First-principles data

ωB97M-V/C-PCM//B3LYP-D4 run on breaking of the Si-C bond in a cluster model of SiCN, Si(NH2)3-CH2SiH3, on reaction with OH⁻ in the aqueous phase, with 3 extra explicit water molecules and 1 M etchant, via an associative route (remark: this method missed its lab check) finished: Gibbs energy barrier at 25 °C (largest rise from the reactants or any minimum reached first) = 106.5 kJ/mol, log10 of the Eyring rate per bond in s⁻¹ (25 °C, 1 mol/L of etchant) = -5.9